Calculated properties

compound & symmetry & system & functional & remark & result & measured \\
\hline
CsScH2P2O8 & P21/c, #14 & - & HSEsol+SOC & doubtful & hole mass (harmonic mean over directions) 2.690 m_e & - \\
KAlSe2 & I4/mcm & +1.2% biaxial strain in the (001) plane & HLE17 & - & hole mass (harmonic mean over directions) 1.643 m_e; median energy of the optical transitions 6.992 eV & - \\
Hf3Pt2FeAl3 & P-62m & - & optB88-vdW & - & volume 16.9 Å³ per atom & - \\
FeCuGa2 & P4/mmm, #123 & - & r2SCAN & doubtful: it relaxed to a cell whose proportions differ from the given one's by over 8% & net magnetic moment 0.61 μB per atom & - \\
YSc3In2N6 & Amm2, #38 & - & PET-OMAD-S (machine-learned potential) & without LO-TO splitting & highest zone-center phonon frequency 589 cm⁻¹ & - \\
GeIF3 & Cmc21, #36 & under 3 GPa & HSE06+D3 & - & lattice constant a 7.395 Å; lattice constant b 11.18 Å; lattice constant c 4.684 Å; density 4.401 g/cm³; mean distance to the nearest neighbour 1.847 Å; mean distance from the I site to its first shell of neighbours 2.408 Å & - \\
NiCu6Al & P4/mmm & - & r2SCAN & - & formation energy -0.09 eV per atom & - \\
HfTa4C4P & I4/mmm, #139 & - & r2SCAN & - & formation energy -0.59 eV per atom & - \\
MgFePd6 & P4/mmm, #123 & (001) in-plane biaxial strain of -1% & r2SCAN & - & net magnetic moment 0.58 μB per atom & - \\
SrLi4Ge3 & P4/mmm, #123 & - & r2SCAN & - & bulk modulus 31 GPa & - \\
Zn3S2Se & P63mc, #186 & under 2 GPa & GW (G₀W₀@r2SCAN) & - & calculated smallest direct gap 3.180 eV & - \\
Sr3MgO4 & Pm-3m & - & MACE-MPA-0 (machine-learned potential) & - & shear modulus (Hill average) 66.43 GPa; Young's modulus (Hill average) 160.1 GPa; elastic constant C11 187.4 GPa; elastic constant C12 42.03 GPa; elastic constant C44 62.56 GPa; Poisson's ratio (Hill average) 0.205 & - \\
Y2Ir6Al & C2/m, #12 & - & PBEsol & - & formation energy -0.58 eV per atom & - \\
AuSi & P63/mmc, #194 & - & optB88-vdW & - & bulk modulus 100 GPa & - \\
21H-carborundum & - & (0001) in-plane biaxial strain of +3% & r2SCAN & - & calculated smallest direct gap 3.058 eV & unstrained SiC (3C, F-43m): smallest direct gap 6.0 eV (298 K) \\
CsYMnCl6 & P312, #149 & - & HSE06 & - & volume 34.7 Å³ per atom & - \\
gallium(III) arsenide & Cmcm, #63 & at the lattice parameters of InAs & r2SCAN & - & mean distance to the nearest neighbour 2.579 Å; mean distance from the Ga site to its 6 nearest neighbours 2.941 Å & - \\
C2H18CdN2O12S2 & P-1 & +0.8% biaxial strain in the (001) plane & r2SCAN+D3(BJ) & doubtful & hole mass (harmonic mean over directions) 3.921 m_e & - \\
YAsS & Pnma, #62 & - & rev-vdW-DF2 & - & volume 20.8 Å³ per atom & - \\
C2P4O4Se3 & C2/c, #15 & - & rVV10 & without LO-TO splitting & highest zone-center phonon frequency 1426 cm⁻¹ & - \\
In3GaP3Sb & Cm, #8 & under uniaxial strain of +3% in the [010] direction, other dimensions fixed & r2SCAN & - & mean distance to the nearest neighbour 2.537 Å; shortest distance from P to its first shell of neighbours 2.399 Å; longest distance from P to its first shell of neighbours 2.659 Å & - \\
BaPt3Cu2 & P6/mmm, #191 & - & HSE06 & - & volume 18.2 Å³ per atom & - \\
magnesium fluorotitanate & R-3, #148 & - & HSE06 & doubtful: the cell may not be fully relaxed & shear modulus (Hill average) 39.64 GPa; Young's modulus (Hill average) 93.34 GPa; elastic constant C11 94.28 GPa; elastic constant C12 5.65 GPa; elastic constant C13 36.28 GPa; elastic constant C33 95.91 GPa & - \\
ZrNAt & Pmmn, #59 & - & rev-vdW-DF2 & without LO-TO splitting & highest zone-center phonon frequency 611 cm⁻¹ & - \\
Ca2H3Br & P-3m1, #164 & under uniaxial strain of +0.8% in the [0001] direction & PET-OMat-S (machine-learned potential) & - & volume 15.4 Å³ per atom & - \\
SnSeO & P31, #144 & (0001) in-plane biaxial strain of +1% & mBJ & - & hole mass (harmonic mean over directions) 1.823 m_e & - \\
Ca2SnGeO6 & I4/m, #87 & at the lattice parameters of Ca2TiGeO6 & PBEsol & - & median energy of the optical transitions 9.149 eV & - \\
C10H6O6 & C2/c, #15 & under 3 GPa & SOGGA11 & - & calculated band gap 2.26 eV & - \\
Ba3GeS4 & P4/mmm, #123 & - & TASK & - & onset of strong absorption (10 per μm) 2.105 eV; reflectance at 589 nm 26.84 %; refractive index at 589 nm 3.070; extinction coefficient at 589 nm 0.469; refractive index at 193 nm 1.869; extinction coefficient at 193 nm 0.516 & - \\
Cs3MoO3H3 & R3 & -1% uniaxial strain along [1-100] & PBEsol & - & energy relative to the unstrained cell 0.235 meV/atom; uniaxial stress, positive in tension -0.309 GPa & - \\
SrLa2SnO6 & R3, #146 & (0001) in-plane biaxial strain of +1% & MACE-MPA-0 (machine-learned potential) & - & energy relative to the unstrained cell 2.219 meV/atom; mean in-plane stress, positive in tension 2.171 GPa & - \\
Pb3Sn3S2Se4 & P-3m1, #164 & - & PBEsol & - & shear modulus (Hill average) 31.78 GPa; Young's modulus (Hill average) 80.42 GPa; elastic constant C11 97.51 GPa; elastic constant C12 28.75 GPa; elastic constant C13 44.82 GPa; elastic constant C33 82.06 GPa & - \\